First-principles data

gallium aluminum phosphide (GaAlP2), thin (11-20)-oriented layer, thickness ≈ 8 Å, indexed as {110} in the underlying cubic cell, N substituted for the outermost P
functional: HSE06@PBE
E_vac − E_VBM: 5.54 eV

ZrSeTe, bismuth dopant on a tellurium site in a sheet, in-plane strain εxx = εyy = -2%, 8.33% Bi
functional: PBE
vertical height h between the lowest and highest atoms: 3.682 Å
avg. dopant–NN distance (3 neighbors): 3.130 Å
change in the in-plane area per atom: 0.000 %

intermetallic Ca2Sn [Pnma], (001) facet, thickness t = 14.4 Å
functional: PBE
work function Φ: 3.19 eV

intermetallic CoSn2 [I4/mcm], bismuth dopant on a tin site, sublattice concentration 1/16
functional: MACE-MPA-0 (machine-learned potential)
energy of substitution: 0.60 eV